First-principles data

Calculations on Ag2As2BaCa [P-3m1] with r²SCAN+rVV10 yield a largest phonon frequency in the Brillouin zone of 216 cm^-1, a frequency of the uppermost LO branch as q → 0 of 216 cm^-1, a phonon band center of 117 cm^-1, a Debye temperature θD from the average phonon frequency of 225 K, a max. phononic bandgap width of 0 cm^-1 and a zero-point energy correction of 21.8 meV/atom.